gas-phase NH2⁺ formation via e⁻ + TaO(NH2)2 → TaO(NH2) + NH2⁺ + 2e⁻ by r²SCAN-D4//ωB97X-D3(BJ) (remark: not checked against measurements) => thermodynamic threshold (T = 0 K) 15.72 eV
reaction Mo((CH3)3CN)2(NH)* → Mo((CH3)3CN)2* + NH* on Mo/N-terminated β-Mo2N(001) by harmonic transition-state theory on RPBE//rev-vdW-DF2 => base-10 logarithm of the forward reaction rate constant in s⁻¹ at 200 °C 1.5, base-10 logarithm of the forward reaction rate constant in s⁻¹ at 300 °C 3.5, base-10 logarithm of the forward reaction rate constant in s⁻¹ at 400 °C 5.0
cleavage of iodine from surface-bound SiBr2I2, with SiBr2I and I both staying adsorbed, on C54-TiSi2(111) terminated by silicon by rev-vdW-DF2 => d(Si–I) at the transition state for the bond being cleaved 2.66 Å, abs(ν_imag) at the TS, rigid slab 19 cm-1, q_Bader(ads) at the TS -0.33 e, ZPE correction to the forward barrier -0.02 eV
methylated amorphous SiO2 with 2.8 × 10¹⁴ Si-CH3/cm² and 1.4 × 10¹⁴ OH/cm² (SiOCH model), reaction O-[C3H9Si]* + Ru(acac)2(CO)2 → O-Ru(acac)(CO)2* + [C3H9Si]acac (Ru(acac)2(CO)2 = bis(acetylacetonato)dicarbonylruthenium) at a full inhibitor layer of (dimethylamino)trimethylsilane (bound by SiMe3(NMe2) + H* → SiC3H9* + C2H7N; 0.7 per nm²), 1.45 nm² surface unit cell by r²SCAN+rVV10 (remark: not checked against measurements; one patch of a glass that a learned potential made; the slab may have a lower form) => TS energy relative to separated reactants 2.40 eV, reaction barrier from the adsorbed state 3.36 eV, reaction energy before product desorption, relative to the separated reactants 1.84 eV, net reaction energy with reactants and products at infinite separation 1.91 eV